{"formula": "LaMg2Sb2", "sg": "I4/mmm", "xc": "r2SCAN+rVV10", "unscreened plasma frequency [eV]": 2.70, "r.m.s. Fermi speed [×10⁵ m/s]": 4.85, "λ × ρ0 [×10⁻¹⁶ Ω m²]": 33.8, "ħω_p,min [eV]": 2.15, "largest principal value of ωp [eV]": 3.56, "ρλ product along the best axis [×10⁻¹⁶ Ω m²]": 20.9}
{"formula": "ordered Zr0.25Ti0.75Ru", "sg": "Pmmm", "xc": "r2SCAN", "unscreened plasma frequency [eV]": 4.69, "r.m.s. Fermi speed [×10⁵ m/s]": 7.21, "λ × ρ0 [×10⁻¹⁶ Ω m²]": 16.4, "ħω_p,min [eV]": 4.51, "largest principal value of ωp [eV]": 4.81, "ρλ product along the best axis [×10⁻¹⁶ Ω m²]": 15.6}
{"formula": "MnOF", "sg": "Pm", "xc": "r2SCAN+U", "unscreened plasma frequency [eV]": 1.07, "r.m.s. Fermi speed [×10⁵ m/s]": 2.89, "λ × ρ0 [×10⁻¹⁶ Ω m²]": 127, "ħω_p,min [eV]": 0.05, "largest principal value of ωp [eV]": 1.82, "ρλ product along the best axis [×10⁻¹⁶ Ω m²]": 43.6}
{"formula": "Ca2Pd3CuAl4", "sg": "P-4m2", "xc": "r2SCAN", "unscreened plasma frequency [eV]": 5.27, "r.m.s. Fermi speed [×10⁵ m/s]": 6.63, "λ × ρ0 [×10⁻¹⁶ Ω m²]": 12.4, "ħω_p,min [eV]": 4.23, "largest principal value of ωp [eV]": 5.72, "ρλ product along the best axis [×10⁻¹⁶ Ω m²]": 10.3}
{"formula": "VCo2Cu", "sg": "Fm-3m", "xc": "r2SCAN", "unscreened plasma frequency [eV]": 3.41, "r.m.s. Fermi speed [×10⁵ m/s]": 2.92, "λ × ρ0 [×10⁻¹⁶ Ω m²]": 14.1}
{"formula": "Hf2V3Al", "sg": "R-3m", "xc": "r2SCAN", "unscreened plasma frequency [eV]": 1.71, "r.m.s. Fermi speed [×10⁵ m/s]": 1.37, "λ × ρ0 [×10⁻¹⁶ Ω m²]": 24.8, "ħω_p,min [eV]": 1.67, "largest principal value of ωp [eV]": 1.79, "ρλ product along the best axis [×10⁻¹⁶ Ω m²]": 22.9}
{"formula": "Pd3CuAu2", "sg": "Cmmm", "xc": "r2SCAN", "unscreened plasma frequency [eV]": 6.01, "r.m.s. Fermi speed [×10⁵ m/s]": 6.49, "λ × ρ0 [×10⁻¹⁶ Ω m²]": 10.1, "ħω_p,min [eV]": 5.63, "largest principal value of ωp [eV]": 6.19, "ρλ product along the best axis [×10⁻¹⁶ Ω m²]": 9.07}
{"formula": "BaNi2AsP", "sg": "I4mm", "xc": "r2SCAN", "unscreened plasma frequency [eV]": 4.74, "r.m.s. Fermi speed [×10⁵ m/s]": 4.92, "λ × ρ0 [×10⁻¹⁶ Ω m²]": 11.1, "ħω_p,min [eV]": 2.92, "largest principal value of ωp [eV]": 5.42, "ρλ product along the best axis [×10⁻¹⁶ Ω m²]": 8.53}
{"formula": "YCu2GaSi", "sg": "I4mm", "xc": "r2SCAN", "unscreened plasma frequency [eV]": 6.10, "r.m.s. Fermi speed [×10⁵ m/s]": 8.79, "λ × ρ0 [×10⁻¹⁶ Ω m²]": 12.1, "ħω_p,min [eV]": 5.48, "largest principal value of ωp [eV]": 7.17, "ρλ product along the best axis [×10⁻¹⁶ Ω m²]": 9.04}
{"formula": "Ba2Ga7Si", "sg": "P-4m2", "xc": "r2SCAN", "unscreened plasma frequency [eV]": 5.01, "r.m.s. Fermi speed [×10⁵ m/s]": 9.37, "λ × ρ0 [×10⁻¹⁶ Ω m²]": 19.5, "ħω_p,min [eV]": 1.81, "largest principal value of ωp [eV]": 6.00, "ρλ product along the best axis [×10⁻¹⁶ Ω m²]": 13.9}
{"formula": "SrIrPdGa2", "sg": "P4/nmm", "xc": "r2SCAN", "unscreened plasma frequency [eV]": 4.32, "r.m.s. Fermi speed [×10⁵ m/s]": 5.27, "λ × ρ0 [×10⁻¹⁶ Ω m²]": 14.6, "ħω_p,min [eV]": 3.56, "largest principal value of ωp [eV]": 4.65, "ρλ product along the best axis [×10⁻¹⁶ Ω m²]": 12.4}
{"formula": "La2Pd3Zn4Ga", "sg": "P-4m2", "xc": "r2SCAN", "unscreened plasma frequency [eV]": 3.98, "r.m.s. Fermi speed [×10⁵ m/s]": 4.64, "λ × ρ0 [×10⁻¹⁶ Ω m²]": 15.8, "ħω_p,min [eV]": 2.56, "largest principal value of ωp [eV]": 4.53, "ρλ product along the best axis [×10⁻¹⁶ Ω m²]": 12.2}
{"formula": "Au2InTe", "sg": "P4/mmm", "xc": "r2SCAN", "unscreened plasma frequency [eV]": 7.92, "r.m.s. Fermi speed [×10⁵ m/s]": 12.5, "λ × ρ0 [×10⁻¹⁶ Ω m²]": 10.3, "ħω_p,min [eV]": 7.48, "largest principal value of ωp [eV]": 8.12, "ρλ product along the best axis [×10⁻¹⁶ Ω m²]": 9.64}
{"formula": "La3Ni8Ga", "sg": "R3m", "xc": "r2SCAN", "unscreened plasma frequency [eV]": 2.35, "r.m.s. Fermi speed [×10⁵ m/s]": 2.33, "λ × ρ0 [×10⁻¹⁶ Ω m²]": 22.2, "ħω_p,min [eV]": 1.75, "largest principal value of ωp [eV]": 2.60, "ρλ product along the best axis [×10⁻¹⁶ Ω m²]": 18.5}
{"formula": "Sc2Ni", "sg": "Fd-3m", "xc": "r2SCAN", "unscreened plasma frequency [eV]": 1.25, "r.m.s. Fermi speed [×10⁵ m/s]": 1.08, "λ × ρ0 [×10⁻¹⁶ Ω m²]": 37.9}
{"formula": "Ba2CuZnSn2", "sg": "P-6m2", "xc": "r2SCAN", "unscreened plasma frequency [eV]": 3.04, "r.m.s. Fermi speed [×10⁵ m/s]": 6.00, "λ × ρ0 [×10⁻¹⁶ Ω m²]": 35.3, "ħω_p,min [eV]": 0.32, "largest principal value of ωp [eV]": 3.71, "ρλ product along the best axis [×10⁻¹⁶ Ω m²]": 23.7}